Q: What does DFT-PBEsol give for a B monomer on Hf(0001)?
A: The distance to the closest Hf atom at the energetically most favorable site is 2.22 Å, the adatom z coordinate at its ground-state site, with the clean surface's topmost atom at z = 0 is 1.02 Å, the Hirshfeld spin moment (absolute value) of the adsorbed atom at its global-minimum adsorption site is 0.00 μ_B and the hcp-site energy referenced to the fcc site is -0.408 eV.